{"formula": "bare Ru(0001)", "case": "band of the rock of CH2 bonded to C and three Ru (one mode per cell) at the reacting site before the step ZnEt* → Zn* + Et* (earlier: ZnEt2 dissociates at its bond to Et), 1.0 nm² cell", "xc": "rev-vdW-DF2", "remark": "such values missed their lab check in r2SCAN+rVV10", "harm. freq. [1/cm]": 595}